Computed values

When GeSe4Zn2 [I-4] is calculated with r2SCAN, the static relative permittivity εs entering the polaron model is 10.2.
We ran r2SCAN on Si2O3Te [Ima2] and found that its static relative permittivity εs entering the polaron model is 4.6.